Calculated properties

At the r²SCAN+rVV10 level, one N2 molecule in a-Si2N2O (most favorable site in one cell, center to nearest glass atom 2.62 Å before insertion, shortest contact after insertion 2.71 Å for N–N) (remark: not checked against measurements; a learned potential made the glass; for the intact gas, which may also react with the glass) shows an energy of solution from the gas phase (negative if energetically favourable) of 0.24 eV and a ZPE correction to the solution energy of 0.05 eV.